Computed values

a-Al₂O₃-coated a-InGaZnO₄, Al atom (bonded to 4 O at 1.76 to 1.81 Å; 3.1 Å from the defect's centre; 1.2 Å into the amorphous Al2O3 from the interface) at an O vacancy (charge 0; 2.0 Å into the amorphous Al2O3 from the interface) in a stack
functional: r²SCAN ΔSCF on HSE06 geometries
remark: atoms' shifts narrowly missed their lab check; one small model of the interface; includes a wider rearrangement of the stack; the frozen core made Al's shifts 12% off in test molecules; not converged with the cell's size
E_B − ⟨E_B⟩ for Al 2p (average taken inside the amorphous Al₂O₃ without the defect): 0.39 eV

wurtzite aluminium nitride, Cl at the N position (ClN), charge +2, atom: Al with 3 N at 1.82 to 1.83 Å and 1 Cl at 2.29 Å, 2.3 Å from the defect
functional: PBEsol ΔSCF on r²SCAN geometries
remark: such values missed their lab check, which had only other elements
Al 2p binding energy shift with respect to the pristine bulk: 1.49 eV

α-aluminum(III) oxide, Ge–vacancy defect pair (GeAl–VO), charge +1, atom: Al with 5 O at 1.83 to 1.93 Å, 2.0 Å from the defect
functional: r²SCAN ΔSCF
remark: such values missed their lab check, which had only other elements
Al 2p binding energy shift with respect to the pristine bulk: 0.49 eV
Al 2p BE shift due to initial-state effects, relative to the perfect lattice: 0.75 eV
final-state term of the Al 2p CLS (referenced to the defect-free bulk): -0.26 eV

Al₂O₃ film on the GaN(0001) substrate, Al atom (bonded to 4 O at 1.70 to 1.78 Å; 4.8 Å into the amorphous Al2O3 from the interface at the N face (000-1) of GaN) in a stack
functional: r²SCAN ΔSCF on HSE06 geometries
remark: atoms' shifts narrowly missed their lab check; one small model of the interface; the glass has partly ordered; the frozen core made Al's shifts 12% off in test molecules
Al 2p binding energy shift relative to the average inside the amorphous Al₂O₃: -0.59 eV

a-Al₂O₃-coated a-In₃GaZn₂O₈, Al atom (bonded to 5 O at 1.76 to 2.09 Å; 0.3 Å into the amorphous In3GaZn2O8 from the interface) in a stack
functional: r²SCAN ΔSCF on HSE06 geometries
remark: atoms' shifts narrowly missed their lab check; one small model of the interface; the frozen core made Al's shifts 12% off in test molecules; includes this model's interface dipole
Al 2p binding energy shift relative to the average inside the amorphous Al₂O₃: -0.38 eV

Al₂O₃-covered, indium-terminated InAs(001), Al atom (bonded to 5 O at 1.79 to 1.89 Å; 2.9 Å into the amorphous Al2O3 from the interface) in a stack
functional: PBEsol ΔSCF on HSE06 geometries
remark: atoms' shifts narrowly missed their lab check; one small model of the interface; the frozen core made Al's shifts 12% off in test molecules
Al 2p binding energy shift relative to the average inside the amorphous Al₂O₃: -0.42 eV
initial-state contribution to the Al 2p core-level shift relative to the mean line inside the amorphous Al₂O₃: -0.29 eV
screening contribution to the Al 2p binding energy shift relative to the average in the amorphous Al₂O₃ interior: -0.13 eV

amorphous HfO2 on amorphous Al2O3, Al atom (bonded to 5 O at 1.82 to 1.97 Å; 1.6 Å from the defect's centre; 0.1 Å into the amorphous HfO2 from the interface) at an O vacancy (charge +1; spin moment 1 μB; 1.7 Å into the amorphous HfO2 from the interface) in a stack
functional: HSE06 ΔSCF
remark: atoms' shifts narrowly missed their lab check; one small model of the interface; the mean of any spin-split line; includes a wider rearrangement of the stack; the carrier is trapped on other atoms nearby; the frozen core made Al's shifts 12% off in test molecules; the band offset between the layers probably has the wrong sign
E_B − ⟨E_B⟩ for Al 2p (average taken inside the amorphous Al₂O₃ without the defect): 0.49 eV

pseudomorphic Al0.25Ga0.75N on GaN(0001), Al atom (bonded to 4 N at 1.85 to 2.13 Å; 2.0 Å from the defect's centre; 0.7 Å into the Al0.25Ga0.75N from the interface at the Ga face (0001) of GaN) at interstitial H (charge +1; 2.7 Å into the Al0.25Ga0.75N from the interface at the Ga face (0001) of GaN) in a stack
functional: HSE06 ΔSCF
remark: atoms' shifts narrowly missed their lab check; one small model of the interface; the alloy is an ordered stand-in; the frozen core made Al's shifts 12% off in test molecules
defect-induced shift in the Al 2p binding energy of the same atom: 0.98 eV